Simulation summary

hybrid DFT (HSE06) predicts that AgYS2 (space group I41md) has a computed electronic band gap of 1.88 eV.
DFT (r2SCAN) predicts that RaSrSnO4 (space group Aem2) has a computed electronic band gap of 3.16 eV.